Calculated properties

We ran TM on a Fe(Ge) center in chalcopyrite zinc germanium arsenide (1 in every 8 substituted) and found that its total spin moment ms of the cell is 4 Bohr magnetons and its largest local magnetic moment (spin contribution) is 3.149 Bohr magnetons.

We ran Hartree-Fock on an Al(Zn) center (site 1 of 5) in HgS3Te3Zn5 in P3m1 (1 in every 15 substituted) (remark: doubtful) and found that its total spin moment ms of the cell is 0.000 Bohr magnetons and its largest local magnetic moment (spin contribution) is 0.000 Bohr magnetons.

We ran DFT-r2SCAN on Bi substituting for Te (next to 4 Hg) in Hg3ZnSeTe3 in R3m (1 in 12) (remark: doubtful: the moment doesn't fit the electron count, so bands are partly filled on this k-mesh) and found that its total spin moment ms of the cell is 0.630 Bohr magnetons and its largest local magnetic moment (spin contribution) is 0.143 Bohr magnetons.

We ran DFT-PBEsol on a Pt(Cu) center in Ag3Co2CuSn2 in R-3m (1 in every 4 substituted) (remark: doubtful) and found that its total spin moment ms of the cell is 3.693 Bohr magnetons.

We ran DFT-r2SCAN on a neutral Ga vacancy in Sc2GaAl2N5 in Imm2 (50-atom cell) and found that its total spin moment ms of the cell is 3 Bohr magnetons and its largest local magnetic moment (spin contribution) is 0.642 Bohr magnetons.

When Bi substituting for S in Mg2AgInS4 in I-42m (12.5% Bi) is calculated with DFT (LDA) (remark: doubtful), the total spin moment ms of the cell is 0.308 Bohr magnetons and the largest local magnetic moment (spin contribution) is 0.152 Bohr magnetons.

We ran WC on a Ge(In) center in a sheet of InO3Sb (1 in every 6 substituted) and found that its total spin moment ms of the cell is 0.985 Bohr magnetons and its largest local magnetic moment (spin contribution) is 0.235 Bohr magnetons.

When a Bi(Te) center in cesium tellurite in P3 (1 in every 6 substituted) is calculated with DFT-PBEsol, the total spin moment ms of the cell is 1 Bohr magnetons and the largest local magnetic moment (spin contribution) is 0.234 Bohr magnetons.

We ran rVV10 on a neutral Cl vacancy in SbTeCl in P3m1 (27-atom cell) (remark: doubtful) and found that its total spin moment ms of the cell is 0.248 Bohr magnetons and its largest local magnetic moment (spin contribution) is 0.029 Bohr magnetons.

We ran MS2 on a neutral V(Cl) center in a sheet of aluminum oxychloride (cell size N_atoms = 24) and found that its total spin moment ms of the cell is 1 Bohr magnetons and its largest local magnetic moment (spin contribution) is 0.226 Bohr magnetons.

When Ag substituting for Ca in Ca2SnO4 in Pbam (1 in 8) is calculated with vdW-DF, the total spin moment ms of the cell is 1 Bohr magnetons and the largest local magnetic moment (spin contribution) is 0.376 Bohr magnetons.

When a Pb(Au) center in gold(I) chloride in I41/amd (1 in every 16 substituted) is calculated with DFT-PBEsol, the total spin moment ms of the cell is 0.925 Bohr magnetons and the largest local magnetic moment (spin contribution) is 0.184 Bohr magnetons.